First-principles data

ωB97M-V/SMD//B3LYP-D4 with 12 explicit outer waters plus a DLPNO-CCSD(T) correction found without them run on reaction of [Al(H2O)6]³⁺ with NO3⁻ in water to give [Al(NO3)(H2O)5]²⁺ and H2O, ligand, in any protonation state: nitrate (remark: the same calculation in ωB97M-V/SMD missed its lab check; the method's mean absolute error on like measurements is 2.3 log units) finished: common logarithm of the equilibrium binding constant at 25 °C = 0.1
ωB97M-V/SMD//B3LYP-D4 run on aqueous-phase hydrolysis of the Y-O linkage by H3O⁺ in the YCl2(H2O)-OY(OH)2(H2O) cluster representing Y2O3, hydrolytic pathway, 1 M etchant, 3 added explicit waters (remark: this method missed its lab check; the metal has fewer neighbors than in many solids, so may react far more easily than its film; the metal may hold too few waters; ωB97M-V's barriers on metals are below measured ones; forms with a further bridge, which can be much lower, were left out) finished: ΔG‡(25 °C, largest rise from reactants or any earlier minimum) = 59.2 kJ/mol, log10 of the Eyring rate constant per bond (s⁻¹) at 25 °C and 1 M etchant = 2.4
rev-vdW-DF2 run on breakdown of CH3C(C)C already adsorbed on ruthenium (0001) into CH3CC* and adsorbed C (remark: this method missed its lab check) finished: activation energy (Ea) relative to the adsorbed reactant state = 0.82 eV
r2SCAN + Kubo-Greenwood on PBEsol geometries run on amorphous ZrAl, melt-quenched, atoms at rest (remark: this method missed its lab check on glasses; a learned potential made the glass) finished: residual resistivity = 192 μΩ·cm
r2SCAN run on wurtzite AlN with Y on 4.17% of the cation sites, stress-free, one quasi-random Al46Y2N48 cell, uniform polarization reversal through the layered hexagonal structure (remark: not checked against measurements) finished: polarization reversal barrier = 233.8 meV per formula unit, end-point energy difference of the switching path (final minus initial) at fixed dopant arrangement = 0.0 meV per formula unit
r2SCAN+rVV10 run on trimethylsilylated α-cristobalite SiO2(101) with 2.4 OSiMe3 and 2.4 OH per nm², etch step (*O)Si(CH3)3 + H2O(g) → *OH + Si(CH3)3(OH)(g) (H2O breaking the last Si-O back bond), 1.63 nm² surface cell (remark: this method missed its lab check on barriers; a higher saddle may lie on the way) finished: barrier height measured from the adsorbed state = 1.80 eV, transition-state energy relative to the separated reactants = 0.99 eV, transition-state energy relative to the adsorbed products = 1.73 eV
transition-state theory on r2SCAN+rVV10 run on a-HfO2, reaction Hf-O + NH3 → Hf-NH2 + H-O of one molecule with one Hf-O bond, bond selected as typical, Hf–O distance 2.25 Å, first shell of 6 O for the attacked Hf and 3 Hf for the leaving O, Hf–O–Hf angles involving the bond 106°, 140° (remark: not checked against measurements; a learned potential made the glass; other bonds change too; may be several orders of magnitude too high; the search is unsure in glasses with a metal; the attacked bond doesn't fully break; no tunnelling or back reaction) finished: log10 per-bond rate (s⁻¹, equilibrated with 1 bar of gas, 25 °C) = -36.6
ωB97M-V//ωB97X-D3(BJ) run on gas-phase dissociative ionization e⁻ + Si(OH)(OMe)3 → Si(OH)(OMe)2 + OCH3⁺ (rearranged) + 2 e⁻ (remark: not checked against measurements) finished: thermodynamic threshold (T = 0 K) = 12.52 eV
PBE0-D3(BJ)/SMD//B3LYP-D4 run on OH⁻-induced splitting of the Si–N bond of the water-solvated silicon nitride cluster SiF3-NH2, plus 3 explicit H2O, etchant conc. 1 M, proceeding associatively (remark: this method missed its lab check) finished: free energy of the pre-reaction complex with respect to the isolated reactants at 25 °C = 32.0 kJ/mol, G(TS1) − G(separated reactants) for Si–O formation at 25 °C = 40.9 kJ/mol, Gibbs free energy of the first intermediate (adduct) relative to the separated reactants at 25 °C = 10.7 kJ/mol, Gibbs energy ΔG of the 2nd intermediate (addition complex) relative to the infinitely separated reactants at 25 °C = -60.8 kJ/mol, G_rel of the 3rd TS (H transfer, T = 25 °C, zero at separated reactants) = -30.1 kJ/mol, relative Gibbs energy of intermediate 3 (adduct, 25 °C, separated reactants = 0) = -44.3 kJ/mol
r2SCAN run on amorphous InGaZnO4, In atom (bonded to 6 O; 2.65 Å from the defect) at interstitial H (charge +1; as a hydroxyl; nearest metals In at 2.4 Å, In at 2.7 Å, Zn at 2.8 Å, Ga at 2.8 Å and In at 2.9 Å) (remark: such values missed their lab check, which had only other elements; a learned potential made the glass) finished: ¹¹⁵In C_Q = 148 MHz, quadrupolar asymmetry parameter ηQ = 0.64
ωB97M-V//r2SCAN+rVV10 run on β-Si3N4(0001) surface with 6.0 NH2/nm² and 6.0 NH/nm², reaction N-H* + SiCl4 → N-SiCl3* + HCl (first ligand exchange), 1.50 nm² surface cell (remark: r2SCAN+rVV10 missed its lab check on barriers; a lower path may exist) finished: ΔE‡ (from the adsorbed state) = 0.16 eV, transition-state energy relative to the separated reactants = -0.28 eV, backward barrier from an intermediate = 0.17 eV, overall energy barrier including desorption (largest rise from any state to a later one) = 0.22 eV
ωB97M(2)//PBE0-D3(BJ) run on gas-phase reaction TeCl2 + NH3 → TeCl(NH2) + HCl (remark: not checked against measurements; the saddle lies below the separated products; the barrier from the reactants' complex may be much higher) finished: one-step activation enthalpy at 298 K relative to the separated reactants = 17.4 kJ/mol
HSE06 run on regular network O atom close to the interface of amorphous SiO2 on amorphous InGaZnO4, 2.2 Å into the amorphous InGaZnO4 from interface 1, total charge +1, reaction: O-H → H on another O, sought towards the channel's middle (remark: one path at one site in one model; not checked against measurements) finished: ΔE‡ (forward) = 0.52 eV
LAK + Boltzmann transport with a constant mean free path run on RuLu [Pm-3m, no. 221], crystal structure from r2SCAN (remark: the same calculation in r2SCAN missed its lab check) finished: apparent charge-carrier density from the modulus of the mean Hall constant at 295 K = 6.29 ×10²² cm⁻³, Hall mobility at 295 K normalized to a 1 nm mean free path = 1.36 cm²/(V s)
r2SCAN+rVV10 run on perovskite SrTiO3 with 1 Hf for Ti in 8 formula units, stress-free, space group R3 (remark: not checked against measurements) finished: O character of the VBM = 0.98, proportion of the conduction band edge derived from titanium states = 0.92, proportion of the conduction band edge derived from oxygen states = 0.05
rev-vdW-DF2//r2SCAN+rVV10 run on adatom-bearing Mo(110), reaction Mo(CO)5* → Mo(CO)5(g) at the added Mo atom (originally bonded to 4 Mo), 1.75 nm² surface cell (remark: not checked against measurements; a ligand lies nearer to the terrace than to the adatom; a state may be metastable) finished: E_des of the etch product = 6.54 eV
PBEsol (partly with r2SCAN force constants) + T-matrix and Boltzmann transport run on c-BN, Sb substitutional on B, 1e20 neutral defects per cm³ at 300 K, in the relaxation time approximation (remark: the same calculation in r2SCAN missed its lab check; from a small supercell, whose images affect the defect strongly) finished: vibrational frequency below which modes carry 50% of the phonon heat flux = 11 THz, phonon mean-free-path threshold below which 50% of heat conduction occurs = 61 nm
r2SCAN+rVV10 run on lutetium-doped wurtzite Al0.75Sc0.25N (8.33% of cation sites), 0 GPa, Al32Sc12Lu4N48 quasirandom supercell, single configuration (remark: the same calculation in HSE06 missed its lab check) finished: theoretical energy gap (counting any defect levels) = 3.74 eV
r2SCAN ΔSCF on r2SCAN+rVV10 geometries run on clean Rh(111) surface, Si atom (bonded to 4 C) of intact adsorbed SiMe4, at a coverage of 1.01/nm² (remark: not checked against measurements; the hole is probably overscreened in this small cell) finished: core-level Si 2p3/2 binding-energy shift (relative to Si bonded to 4 C in gaseous SiMe4, after adding the adsorbate-free surface's work function) = -0.65 eV, final-state (screening) part of the Si 2p3/2 shift (relative to Si bonded to 4 C in gaseous SiMe4, after adding the adsorbate-free surface's work function) = -1.66 eV
transition-state theory on HSE06-D3(BJ)//r2SCAN+rVV10 with a ωB97M-V cluster correction run on otherwise H-covered Si(110), reaction GeCl4(g) → GeCl3* + Cl* (dissociative adsorption) at two bonded surface atoms (bare Si and bare Si), 1.25 nm² cell (remark: r2SCAN+rVV10 missed its lab check on barriers) finished: common logarithm of the barrier-crossing frequency per free site, in s⁻¹, from the gas at 1 Torr and 400 °C = 3.3, common logarithm of the barrier-crossing frequency per free site, in s⁻¹, from the gas at 1 Torr and 600 °C = 3.0, common logarithm of the barrier-crossing frequency per free site, in s⁻¹, from the gas at 1 Torr and 800 °C = 2.8, common logarithm of the barrier-crossing frequency per free site, in s⁻¹, from the gas at 1 Torr and 1000 °C = 2.7, log10 k_ads→TS (k in s⁻¹) at 400 °C = 10.9, log10 k_ads→TS (k in s⁻¹) at 600 °C = 11.2
LC-ωPBE-D3(BJ)/SMD//B3LYP-D4 run on HCl-induced splitting of In(OH)2(H2O)-NHIn(OH)2(H2O) (InN model cluster) at its In–N bond under aqueous conditions, route starting with metal binding of the new group, in 1 M pre-associated etchant with 3 extra explicit solvent waters (remark: this method missed its lab check; the metal has fewer neighbors than in many solids, so may react far more easily than its film; the metal may hold too few waters; ωB97M-V's barriers on metals are below measured ones; forms with a further bridge, which can be much lower, were left out) finished: ΔG‡(25 °C, largest rise from reactants or any earlier minimum) = 60.1 kJ/mol, log10 k (Eyring, per bond, k in s⁻¹, 25 °C, 1 M preassociated etchant) = 2.3
ωB97M-V/SMD//B3LYP-D4 run on H3PO4-induced splitting of B(OH)2-NHSiH3 (SiBN model cluster) at its B–N bond under aqueous conditions, plus 3 explicit H2O, etchant conc. 1 M, proceeding associatively (remark: this method missed its lab check) finished: ΔG‡(25 °C, largest rise from reactants or any earlier minimum) = 51.9 kJ/mol, log10 of the Eyring rate constant per bond (s⁻¹) at 25 °C and 1 M etchant = 3.7, common logarithm of the per-bond second-order rate constant k2 in L mol⁻¹ s⁻¹ (Eyring theory, 25 °C, infinite dilution) = 3.7
r2SCAN run on dual cation-doped m-HfO2 (P21/c) with Y on 6.25% and Ce on 3.12% of cation sites and charge-compensating vacancies on 1.56% of O sites, 0 GPa, Hf29Y2CeO63 quasirandom supercell, single configuration (remark: not checked against measurements) finished: theoretical energy gap (counting any defect levels) = 2.02 eV
RPBE//rev-vdW-DF2 run on Al-to-Ir ligand transfer on Al/Ir-terminated IrAl(110) (Al(CH3CH(CH2)CH3)3Cl* + Ir(CO)3* → Al(CH3CH(CH2)CH3)2Cl* + Ir(CH3CH(CH2)CH3)(CO)3*) (remark: a bond is so stretched that an adsorbate may be little more than its pieces; the barrier may be far too high, as the path may not begin at the reactant's lowest pose; the path may not begin at the reactant's pose) finished: Ea relative to separately adsorbed reactants = 1.51 eV
HSE06 (relaxed in HSE06) run on one extra H2O molecule (intact or dissociated into two OH groups) in amorphous In-Ga-Zn-O (In:Ga:Zn = 10:1:1), at a site beside a void where it rests at charge 0 as two hydroxyls, with O bonded to In at 2.12 Å, In at 2.14 Å, and O bonded to In at 2.12 Å, In at 2.18 Å (remark: a learned potential made the glass; not checked against measurements, and a related check on crystals missed; one site in one model) finished: reaction energy for dissociation of the molecule into two hydroxyls = -0.74 eV
r2SCAN run on Pt at the coincidence-site interface formed by joining Cu(111) to Ru(0001), 0.72 nm² of interface per solute atom, supercell with 13:12 surface cells, rotation angle 16.1°, in-plane strains in Ru of -2.7% and -2.7% (remark: not checked against measurements; an idealized interface, with no sites tried inside the Ru) finished: impurity segregation energy from substitutional solution in bulk copper, energetically most favourable site (negative if bound) = 0.04 eV
HSE06 run on ZrO2:Sc,V (9.38 and 9.38 cat%, respectively) in the monoclinic P21/c phase, 0 GPa, Zr26Sc3V3O64 quasirandom supercell, single configuration finished: one third of the trace of the static dielectric tensor at fixed strain = 22.1, smallest principal component of the clamped static dielectric tensor = 16.7, intermediate principal component of the static permittivity tensor (clamped) = 22.9, largest principal static εr at constant strain = 26.6
HSE06 on r2SCAN geometries run on InAs (F-43m) with Sn on 3.12% of the In sites (5.6×10²⁰ cm⁻³), periodic array of neutral dopants, at the undoped r2SCAN+rVV10 lattice, no spin-orbit coupling (remark: not checked against measurements) finished: electron–dopant scattering potential (rms matrix element × cell volume) for states 0.90 Å⁻¹ apart and 1.27 eV from the band edge = 160 eV Å³
r2SCAN+rVV10 run on Si36O75H6 model of amorphous SiO2 with a 1:6 OH-to-Si ratio, reaction Si-OH + H2O → Si-OH + H2O of one molecule with one Si-OH bond, attack at Si with 4 O nearest neighbors, breaking a typical 1.62 Å bond to O, which has 1 H and 1 Si as neighbors and a bond angle of 118° (remark: barely checked against measurements; the glass is a bond-switching model; probably about 0.2 eV too low, to judge by coupled cluster on molecules; the highest of 2 saddles) finished: transition-state energy relative to the gas-phase molecule and pristine glass = 0.90 eV, activation energy relative to the molecule's lowest-energy state next to the bond = 1.47 eV
optB88-vdW//rev-vdW-DF2 run on OH/NiSi(111), Ni/Si-terminated surface, surface cell area 1.16 nm² (remark: not checked against measurements; the surface itself rearranges; may be far too high, as forms that rebuild the surface were set aside) finished: E_f per adsorbate at 13.8 nm⁻² (average, referenced to H2O(g) and H2(g)) = -0.99 eV, E_f per adsorbate at 14.7 nm⁻² (average, referenced to H2O(g) and H2(g)) = -0.95 eV
rev-vdW-DF2 on r2SCAN+rVV10 geometries run on one Ar atom on free-standing monolayer h-BN with a four-atom hole (one N and its three neighbours) whose 6 rim atoms each carry one H (remark: r2SCAN+rVV10 missed its lab check on the few such cases measured) finished: E(physisorbed system) − E(clean surface) − E(free adsorbate) = -0.113 eV
r2SCAN run on non-crystalline In–Ga–Zn oxide with [In]:[Ga]:[Zn] = 1:1:4, Zn atom (bonded to 3 O and 1 H; to 4 O without the defect; 1.73 Å from the defect) at an O vacancy holding one H (charge +1; as H on metal; the missing O was bonded to 4 Zn; nearest metals Zn at 2.1 Å, Zn at 2.3 Å, Zn at 2.4 Å, Zn at 2.6 Å and Zn at 3.3 Å) (remark: not checked against measurements; a learned potential made the glass; includes a lasting rearrangement of the glass; without the cell's charged background, about 0.2 eV higher per unit of positive charge; with the core hole its sign may differ) finished: initial-state Zn 1s binding energy relative to the average for zinc in the defect-free film = 0.65 eV, change in the atom's initial-state Zn 1s binding energy on introducing the defect = 0.38 eV